Compound, System, Functional, Remark, Result
bilayer of MoSiGeN4 (N-Ge-N-Mo-N-Si-N from the bottom) on WSi2N4 with its upper layer shifted 1/6 of the cell's long diagonal from AbBcBbA AbBcBbA stacking, "sites lettered from the bottom, anions in capitals, strained to a common lattice, AbBcBbA BcCaCcB is at 1/3", r²SCAN+rVV10, not checked against measurements, "relative energy with respect to AbBcBbA BcCaCcB stacking 42.74 meV per unit cell; van der Waals gap (distance between facing atomic planes) 3.195 Å; out-of-plane potential difference (top minus bottom, in vacuum) 591.2 mV"
a parallel bilayer of WSi2N4 midway between AbBcBbA BcCaCcB and AbBcBbA CaAbAaC stacking, "at +4% biaxial strain, sites lettered from the bottom, anions in capitals", optB86b-vdW, not checked against measurements, relative energy with respect to AbBcBbA BcCaCcB stacking 16.63 meV per unit cell; van der Waals gap (distance between facing atomic planes) 3.065 Å